thermal ALD of ruthenium on (0001)-oriented ruthenium by successive exposures to [Ru(η⁴-2,3-dimethylbutadiene)(CO)₃], HI and H₂, doses: 10 Pa for 2 s then 100 Pa for 10 s then 100 Pa for 10 s, with 5 s purges, dmbd: 2,3-dimethylbutadiene by a mean-field microkinetic model on RPBE//rev-vdW-DF2 (worse than guessing on published processes) (remark: this model missed its lab check; the model has no sink for the precursor's carbon, so any that stays limits growth; self-limited growth, with solid C favoured) => net Ru deposition per ALD cycle at 300 °C 0.38 atoms/nm², net Ru deposition per ALD cycle at 400 °C 0.23 atoms/nm²